DFT results

Compound, Symmetry, Functional, Result
triclinic intermetallic Fe₂Al₁₃, P1̄, DFT-r2SCAN, average Bader charge of Fe -1.58 e; average Bader charge of Al 0.24 e
triclinic MoSe₄Br, P1̄, r2SCAN+rVV10, average Bader charge of Mo 1.20 e; average Bader charge of Se -0.18 e; average Bader charge of Br -0.48 e